kieserite-type FeSO$_4$·H$_2$O
functional: r2SCAN+U
⟨μ$_{spin}$(Fe)⟩ including induced moments: 4 μ_B

VRhGe (space group Pnma)
functional: r²SCAN
⟨μ$_{spin}$(V)⟩ including induced moments: 2.24 μ_B

CaMgCrO$_4$F (space group C2/c)
functional: r2SCAN+U
⟨μ$_{spin}$(Cr)⟩ including induced moments: 1 μ_B

Ba$_2$ZnPtO$_6$ (space group Fm$\bar{3}$m)
functional: r²SCAN
⟨μ$_{spin}$(Pt)⟩ including induced moments: 1.99 μ_B